compound	theory	d_min(C–Ir), adsorbate C to surface Ir [Å]	d_min(O–Ir), adsorbate O to surface Ir [Å]	longest intra-adsorbate C-C bond length [Å]	C–O bond distance in the adsorbate [Å]	C–F bond distance in the adsorbate [Å]
CC(CF₃)O/Ir(100)	rev-vdW-DF2	1.94	2.04	1.53	1.34	1.35